Compound; Space group; System; Theory; Calculated energy band gap [eV]
AgAl; I41/amd; on the lattice of AgIn; LDA; 0.00
GaAl6P6As; R3m; -; HSE06; 2.02
Rb2ScInIBr5; P1; -; HSE06; 3.20
rhombohedral Zn4CdSe2Te3; R3m; -1% uniaxial strain along [1-100]; HISS+SOC; 1.13